| formula | system | functional | remark | result |
|---|---|---|---|---|
| H interstitial (H_i) near the interface, o-HfO₂(100) on a-SiO₂ | 1.9 Å into the amorphous SiO2 from interface 1, bonded to 1 O at charge +1, bonded to 1 Si at charge -1 | r²SCAN | one site in one model; a metastable level in HSE06; the H stays a proton, with its electrons on the stack's own atoms; its depth differs with its charge; the same calculation in HSE06 missed its lab check | E(0/-1) − Ev, orthorhombic HfO₂ 1.63 eV |
| V_O near the interface of orthorhombic HfO₂ with its (100) face on amorphous Al₂O₃ | 2.8 Å into the orthorhombic HfO2 from interface 2, at a site bonded to 4 Hf | HSE | one site in one model; this method missed its lab check | E(0/-1) − Ev, orthorhombic HfO₂ 5.35 eV; (0/-1) CTL below the CBM of orthorhombic HfO₂ 0.68 eV; (0/-1) charge transition level above the VBM of amorphous Al₂O₃ 4.82 eV; Ec − E(0/-1), amorphous Al₂O₃ 0.61 eV; E(-1/-2) − Ev, orthorhombic HfO₂ 5.59 eV; (-1/-2) CTL below the CBM of orthorhombic HfO₂ 0.44 eV |